Q: What does r2SCAN give for a neutral Ba vacancy in BaGa2Ge2 (Cmcm) (30-atom cell, from the pure elements)?
A: The formation energy is 3.05 eV.

Task: estimate the HSE06 result for the (001) surface of CsO3 (P21/c) (7.7 Å film) (remark: doubtful: it includes the strain energy of another functional's geometry).
Answer: E_surf -0.01 J m-2